{"formula": "CuAlTe2", "sg": "I-42d", "case": "N on Te's site", "xc": "r²SCAN+rVV10 with HSE06 band edges", "(1-/0) acceptor level above the valence band [eV]": 0.06, "(1-/0) acceptor level below the conduction band [eV]": 2.21}
{"formula": "monoclinic Ga2O3", "case": "(O_i + Si_Ga) complex", "xc": "HSE06", "pairing energy for Si_Ga (q = +1) + O_i (q = 0) -> (Si_Ga-O_i) (q = +1) (isolated defects minus complex) [eV]": 0.18, "pairing energy for Si_Ga (q = +1) + O_i (q = -2) -> (Si_Ga-O_i) (q = -1) (isolated defects minus complex) [eV]": 1.08}
{"formula": "CsSmSiS4", "sg": "P212121", "case": "N on S's site, site 4a at 0.11 0.25 0.85", "xc": "r²SCAN+rVV10 with HSE06 band edges", "remark": "4f levels left out", "(0/1+) donor level above the valence band [eV]": 0.94, "(0/1+) donor level below the conduction band [eV]": 2.88, "(1-/0) acceptor level above the valence band [eV]": 1.21, "(1-/0) acceptor level below the conduction band [eV]": 2.61}
{"formula": "DyAl3C3", "sg": "No. 194", "case": "V_C, 4f site at (1/3, 2/3, 0.09)", "xc": "HSE06", "remark": "further charges may be stable; By its imaginary polar vibration the perfect crystal would distort at 0 K, and these numbers are for the undistorted form; 4f levels left out", "(1+/2+) double donor level above the valence band [eV]": 0.48, "(1+/2+) double donor level below the conduction band [eV]": 0.00, "(0/1+) donor level above the valence band [eV]": 0.48, "(0/1+) donor level below the conduction band [eV]": 0.00}
{"formula": "Mo2SeS3", "sg": "P3m1", "case": "S on Mo's site, site 1a at 0 0 0", "xc": "r²SCAN+rVV10 with HSE06 band edges", "remark": "further charges may be stable", "no-phonon line energy for hole trapping by the defect in charge state -1 [eV]": 0.71, "relaxation energy for hole capture in charge state -1 [eV]": 0.03, "peak emission energy Eem for hole capture at charge -1 (if radiative) [eV]": 0.68, "300 K emission peak width (FWHM) for capture of a VBM hole by the -1 charge state [eV]": 0.10}
{"formula": "SrCaZnP2", "sg": "No. 36", "case": "La_Sr, at the allowed chemical potentials that minimize its formation energy", "xc": "r²SCAN with HSE06 band edges", "E_form (EF at midgap) [eV]": 0.20}
{"formula": "Cu2SiTe3", "sg": "No. 9", "case": "Si_Cu, Wyckoff site 4a, (x, y, z) = (0.01, 0.25, 0.5), atomic chemical potentials minimizing the defect formation energy", "xc": "r²SCAN+rVV10 with HSE06 band edges", "E_form (EF at midgap) [eV]": 2.15}
{"formula": "Fe2PdBr6Cl2", "sg": "No. 147", "xc": "r²SCAN+U+rVV10", "E above hull [meV per atom]": 98, "theoretical density [g/cm³]": 3.86}
{"formula": "kyawthuite (BiSbO4)", "case": "O_i", "xc": "r²SCAN with HSE06 band edges", "(2+/4+) transition level above the valence band [eV]": 0.21, "(2+/4+) transition level below the conduction band [eV]": 4.08, "(1+/2+) double donor level above the valence band [eV]": 0.73, "(1+/2+) double donor level below the conduction band [eV]": 3.56, "(0/1+) donor level above the valence band [eV]": 1.71, "(0/1+) donor level below the conduction band [eV]": 2.58}
{"formula": "BaNiO2(010) surface", "sg": "No. 63", "case": "top layer Ba, then 2 O, from the bulk band edges", "xc": "HSE06", "ionisation energy [eV]": 2.85}
{"formula": "LiCa3OsO6(11-20) surface", "sg": "No. 167", "case": "top layer Ca2O2, then Ca, from the bulk band edges", "xc": "r2SCAN", "EA [eV]": 1.70}
{"formula": "Ti3V2O9", "sg": "C2/c", "case": "(11-4) surface, ending in 2 O (out of Ti2O9) over Ti2O7 (out of Ti2O9) and Ti2V4, from the bulk band edges", "xc": "r²SCAN+U", "ionisation energy [eV]": 5.59}
{"formula": "WC-type MoP", "case": "dilute Sr solute", "xc": "r2SCAN", "remark": "it replaces Mo; with a chemical potential of -1.16 eV for the replaced atom", "enthalpy of solution from the pure element [eV]": 2.39}
{"formula": "SrGeO3", "sg": "No. 2", "case": "F_O, 2i site at (0.04, 0.41, 0.4)", "xc": "HSE06", "(1-/1+) transition level above the valence band [eV]": 3.84, "(1-/1+) transition level below the conduction band [eV]": 1.41}
{"formula": "ZnO", "case": "S_O", "xc": "HSE06", "remark": "the host may rearrange around S_O(+2)", "(0/2+) transition level above the valence band [eV]": 0.08, "(0/2+) transition level below the conduction band [eV]": 2.45}
{"formula": "kyanite (Al2SiO5)", "case": "Ti_Al, 2i site at (0.45, 0.7, 0.7)", "xc": "r²SCAN with HSE06 band edges", "no-phonon line energy for hole trapping by the defect in charge state 0 [eV]": 3.89, "relaxation energy for hole capture in charge state 0 [eV]": 1.14, "average phonon energy for hole capture in charge state 0 [meV]": 93, "lower bound on the HR factor for hole capture at charge 0": 12.2, "classical energy barrier for hole capture by multiphonon emission at charge 0 [eV]": 1.67, "peak emission energy Eem for hole capture at charge 0 (if radiative) [eV]": 2.75}